Simulation summary

Q: What does DFT-r2SCAN give for HfSiC2 (P3m1)?
A: The formation enthalpy is -0.2 eV/atom.